formula, symmetry, experimental value, method, ΔE_f [eV per atom]
C14 Laves phase TiCr2, -, -, SCAN, 0.1
alpha-InCl, "P213, no. 198", formation enthalpy -186 kJ/mol (298 K), DFT-PBE, -0.9
defect chalcopyrite ZnIn2Te4, -, -, DFT-HSE06, -0.5
filled skutterudite LaRu4Sb12, -, -, r²SCAN+D3, -0.4
strontianite (SrCO3), -, formation enthalpy -1220.1 kJ/mol (298 K), HSE06+D3, -2.4
L21 Ni2ZrAl, -, -, LAK, -0.6
cyanospinel K2Zn(CN)4, -, "formation enthalpy -100 kJ/mol, or -0.09422 eV/atom (298 K)", optB88-vdW, -0.2
monoclinic HfO2, "P21/c, no. 14", "formation enthalpy -1144.7 kJ/mol, or -3.9547 eV/atom (monoclinic, 298 K)", DFT-HSE06, -3.6
PdSe, "P42/mbc, no. 135", -, HSE06+D3, -0.5
Sr2ZnSn2OS6, P-421m, -, DFT-PBEsol, -1.2
Gd2CuO4, "I4/mmm, no. 139", -, DFT-r2SCAN, -2.9
m-Li2ZrO3, -, formation enthalpy -1760.2 kJ/mol (298.15 K), DFT-r2SCAN, -3.0